{"formula": "MgLa2HfO6", "sg": "R-3, rhombohedral", "case": "lattice parameters set to MgLa2GeO6 values", "xc": "HSE06+BSE", "remark": "doubtful", "lowest direct exciton binding energy [eV]": 0.608, "energy of the first bright exciton [eV]": 5.924, "refractive index at λ = 589 nm from the Bethe–Salpeter equation": 2.164}
{"formula": "NbVAu2", "sg": "P4/mmm, tetragonal", "xc": "HSE03", "wavenumber of the lowest-lying optical phonon at the Brillouin zone centre (negative if imaginary) [cm^-1]": 72.43}
{"formula": "BaP3", "sg": "C2/m, monoclinic", "case": "under biaxial strain of +3% in the (100) plane", "xc": "PBEsol on HSE06 bands with spin–orbit coupling", "isotropic average of the electron mobility at room temperature [cm2/V·s]": 69.65, "mean mobility of electrons parallel to the strained plane at room temperature [cm2/V·s]": 80.24, "cross-plane electron mobility (normal to the strained plane, 300 K) [cm2/V·s]": 48.48, "hole mobility μh at room temperature (averaged over directions) [cm2/V·s]": 39.62, "⟨μh⟩ in the strained plane (300 K) [cm2/V·s]": 42.76, "mobility of holes along the normal to the strained plane at room temperature [cm2/V·s]": 33.32}
{"formula": "HgZn4SSe4", "sg": "R3m", "case": "+1% biaxial strain in the (10-10) plane, other dimensions held", "xc": "HSE06", "computed bandgap [eV]": 1.10}
{"formula": "Mg5ZrPd3Zn3", "sg": "Imm2", "xc": "r2SCAN", "V/N [Å^3/atom]": 16.9}
{"formula": "YLa2Al2", "sg": "Cmmm, orthorhombic", "xc": "rVV10", "mean density of states in a window of roughly ±0.2 eV centred on EF [states/eV per atom]": 1.472}
{"formula": "WO3", "sg": "Pbcm, orthorhombic", "case": "-1.5% axial strain in the [100] direction", "xc": "HSE06", "lattice parameter a [Å]": 3.843, "b [Å]": 7.731, "lattice parameter c [Å]": 7.432, "crystallographic density Dx [g/cm³]": 6.975, "mean nearest-neighbour distance [Å]": 1.788, "shortest bond length from O to its first coordination sphere [Å]": 1.754, "experiment": "unstrained WO3 (P21/c): density = 7.16 g/cm³ (specific gravity)"}
{"formula": "InSiTe2S", "sg": "C2, monoclinic", "case": "pressure: 1 GPa", "xc": "r²SCAN+D3(BJ)", "computed bandgap [eV]": 0.73}
{"formula": "tetragonal CsO2", "sg": "I4/mmm, tetragonal", "xc": "PBEsol", "ρ0λ within the basal plane [10⁻¹⁶ Ω m²]": 22.67, "c-axis resistivity scaling figure of merit (ρ0λ) [10⁻¹⁶ Ω m²]": 7.909}
{"formula": "Al4Se3S3", "sg": "Cm", "case": "-1% uniaxial strain along [001]", "xc": "r²SCAN+D3(BJ)", "remark": "without LO-TO splitting", "maximum zone-center phonon frequency (no LO-TO splitting) [cm^-1]": 514}
{"formula": "Al2In2PAs3", "sg": "C2/m, monoclinic", "case": "under biaxial strain of +3.6% in the (001) plane", "xc": "SOGGA", "mean density of states in a window of roughly ±0.2 eV centred on EF [states/eV per atom]": 0.397, "energy relative to the unstrained structure [meV per atom]": 21.33, "average in-plane normal stress (+ tensile, − compressive) [GPa]": 4.730}
{"formula": "GaRhF6", "sg": "R-3, rhombohedral", "xc": "r²SCAN0", "computed bandgap [eV]": 5.47}
{"formula": "LiNbO3-type ZnGeO3", "sg": "R3c, rhombohedral", "case": "-2% axial strain in the [11-20] direction", "xc": "rigid-ion Morse (force field)", "V/N [Å^3/atom]": 9.4}
{"formula": "Pb3CdS2Se2", "sg": "R3m, rhombohedral", "case": "-3% axial strain in the [11-20] direction", "xc": "HSE06", "computed smallest direct gap [eV]": 1.255, "energy relative to the unstrained structure [meV per atom]": 0.813, "stress along the uniaxial loading direction (positive for tension) [GPa]": -1.090}
{"formula": "Hf2CoP", "sg": "Amm2, orthorhombic", "xc": "PBEsol", "Poisson's ratio (Hill)": 0.297, "isotropic aggregate VP [km/s]": 4.974, "isotropic aggregate VS [km/s]": 2.674, "Debye temperature ΘD from the average sound velocity [K]": 355.5}
{"formula": "CaPd3B", "sg": "P4mm", "case": "+4.5% shear strain between [001] and [110]", "xc": "HSE06", "mean density of states in a window of roughly ±0.2 eV centred on EF [states/eV per atom]": 0.358, "energy relative to the unstrained structure [meV per atom]": 0.831, "shear stress τ [GPa]": 0.457}
{"formula": "HfHgTe2", "sg": "P3m1", "xc": "WC", "computed bandgap [eV]": 0.00}
{"formula": "B19 VPt", "xc": "PET-OMAD-S (machine-learned potential)", "remark": "without LO-TO splitting", "maximum zone-center phonon frequency (no LO-TO splitting) [cm^-1]": 265}
{"formula": "Cs4AuBr3", "sg": "Cmmm, orthorhombic", "xc": "PBEsol", "bulk modulus [GPa]": 12}
{"formula": "MgHfZnGa", "sg": "Pmmm, orthorhombic", "case": "under biaxial strain of +2.25% in the (010) plane", "xc": "AM05", "mean density of states in a window of roughly ±0.2 eV centred on EF [states/eV per atom]": 0.341, "mean Fermi speed [10⁵ m/s]": 6.160, "energy relative to the unstrained structure [meV per atom]": 9.152, "average in-plane normal stress (+ tensile, − compressive) [GPa]": 3.716}
{"formula": "BeCa3O4", "sg": "I-42m, tetragonal", "xc": "MS-PBEl", "computed smallest direct gap [eV]": 3.976}
{"formula": "CsInO2", "sg": "R-3m, rhombohedral", "xc": "LDA", "computed bandgap [eV]": 2.08}
{"formula": "CuAu-ordered Ga2AsP", "sg": "P-4m2", "xc": "PBEsol", "maximum phonon frequency at Γ (simulation cell) [cm^-1]": 344.2, "energy relative to the composition-weighted average of GaP and GaAs in their F-43m forms [meV per atom]": 7.898}
{"formula": "Hf3TiN", "sg": "Pm-3m, cubic", "xc": "r2SCAN", "E_f [eV/atom]": -0.77}